According to LAK, MgAuIn in F4̄3m, No. 216 has an atomic volume of 23 A^3/atom.
According to PBE0, Cs₂ThBr₅I in I4mm, No. 107 (+0.8% strain applied along the [100] axis) has an atomic volume of 44 A^3/atom.
According to r2SCAN, MgZnGeS₄ in I4̄, No. 82 has an atomic volume of 22 A^3/atom.
At the PBEsol level, MgZrN₂ in R3̄m, No. 166 ((0001) biaxial strain, ε = -3%) shows an atomic volume of 11 A^3/atom.
According to PBEsol, Mg2HfGeSe6 in R3 has an atomic volume of 23 A^3/atom.
At the PBEsol level, K₂CdZrO₄ in I4̄, No. 82 shows an atomic volume of 19 A^3/atom.
According to r2SCAN, CsNa2RhCl6 in R-3 (at 6 GPa) has an atomic volume of 23 A^3/atom.
At the BEEF-vdW level, FeSi-type RuGe shows an atomic volume of 15 A^3/atom.